DFT results

EAM (force field) gives Pt3Ni2Au in P4/mmm a bulk modulus of 203 GPa.
PET-OMat-S (machine-learned potential) gives ordered CdSe0.8Te0.2 in I-4, tetragonal a bulk modulus of 42 GPa.
PBEsol gives Ta3Mo3C4N2 in P2, monoclinic a bulk modulus of 354 GPa.
SevenNet-0 (machine-learned potential) gives the bismuth gallium oxide BiGaO3 in Pnma, orthorhombic a bulk modulus of 157 GPa.
EAM (force field) predicts that WMo2Co2 in I4mm has a bulk modulus of 210 GPa.
PET-OMAD-S (machine-learned potential) gives the zirconium tantalum tungsten carbide ZrTaW2C4 in P2_1/m, monoclinic a bulk modulus of 298 GPa.
PET-OMat-S (machine-learned potential) predicts that ordered CdS0.2Te0.3Se0.5 in Pm, monoclinic has a bulk modulus of 42 GPa.
MACE-MPA-0 (machine-learned potential) predicts that intermetallic Ti2W5 in R-3m, rhombohedral has a bulk modulus of 267 GPa.
SevenNet-0 (machine-learned potential) gives the barium niobium tin oxide Ba2NbSnO6 in Fm-3m, cubic a bulk modulus of 70 GPa.
PBEsol gives ordered ZrSiTe0.5S0.5 in P4mm, tetragonal a bulk modulus of 95 GPa.
MACE-MPA-0 (machine-learned potential) gives TiNb2Ni3Cu3Al3 in Imm2, orthorhombic a bulk modulus of 166 GPa.
PET-MAD-S 1.6 (machine-learned potential) gives intermetallic Sr3Ca4Zn in P4/mmm, tetragonal a bulk modulus of 16 GPa.
PET-MAD-S 1.6 (machine-learned potential) predicts that SrCaZnAs2 in Cmc21 has a bulk modulus of 46 GPa.
PBEsol predicts that intermetallic MgScCuZn in F-43m, cubic has a bulk modulus of 81 GPa.
EAM (force field) predicts that Ta3W5 in R32 has a bulk modulus of 224 GPa.
MEAM (force field) predicts that intermetallic Ti3Co2 in P4/mmm, tetragonal has a bulk modulus of 154 GPa.